Simulation summary

compound & symmetry & theory & wavelength (dip in reflectance) [nm] & reflectance (dip in reflectance) [%] \\
\hline
TiFeIrSn & F-43m & r2SCAN & 490 & 45 \\
orthorhombic Sr2CuSbP & Cmc21 & r2SCAN+rVV10 & 650 & 26 \\